DFT results

HISS gives an As DB (backed by 2 Ga) near the Al<sub>2</sub>O<sub>3</sub>/GaAs(001) interface (As-terminated GaAs) (0.7 Å into the GaAs from interface 1, the upper As-terminated (001) face of GaAs against Al2O3, total charge 0, reaction: among the atoms of As-H + HF, a step that breaks As-H and F-H and forms As-As and H-H) (remark: one path at one site in one model; the start was held apart, and is no minimum; not checked against measurements) a reaction energy (final less initial state) of -1.41 eV.
LC-ωPBE gives a threefold-coordinated As with a dangling bond (bonded to one Al, one Ga and one In) near the interface of Al<sub>2</sub>O<sub>3</sub> on As-terminated (001) In<sub>0.5</sub>Ga<sub>0.5</sub>As (1.0 Å into the In0.5Ga0.5As from interface 2, the lower As-terminated (001) face of In0.5Ga0.5As against Al2O3, total charge 0, reaction: As• + H2S → As-SH + H) (remark: one path at one site in one model; the released atom ends up bonded, not free; an end point may not be fully relaxed; the end is hardly a minimum; the path dips below its start; not checked against measurements) a reaction energy (final less initial state) of -0.49 eV.
HSE06 predicts that a near-interface Hf-O bond in monoclinic HfO<sub>2</sub>(001) on a-SiO<sub>2</sub> (0.1 Å into the monoclinic HfO2 from interface 2, total charge 0, reaction: among the atoms of Hf-O + H2, a step that breaks Si-O and H-H and forms Si-H, Si-O and O-H) (remark: one path at one site in one model; not checked against measurements) has a reaction energy (final less initial state) of 1.28 eV.
RPBE gives a Si₂Ge-back-bonded Ge dangling bond near the interface of SiO<sub>2</sub> with strain-free Si<sub>0.5</sub>Ge<sub>0.5</sub>(001) (0.5 Å into the Si0.5Ge0.5 from interface 2, total charge 0, reaction: Ge• + HCl → Ge-Cl + H) (remark: one path at one site in one model; the released atom ends up bonded, not free; not checked against measurements) a reaction energy (final less initial state) of -0.73 eV.
r2SCAN gives an interfacial Si dangling bond with two Si and one Ge neighbours at HfO<sub>2</sub>/SiO<sub>2</sub> on Si<sub>0.75</sub>Ge<sub>0.25</sub>(001) coherently strained to Si (0.4 Å into the Si0.75Ge0.25 from interface 1, the upper (001) face of Si0.75Ge0.25 against SiO2, total charge 0, reaction: Si-H + H2O → Si-OH + H2) (remark: one path at one site in one model; the products have a lower arrangement; not checked against measurements) a reaction energy (final less initial state) of 1.48 eV.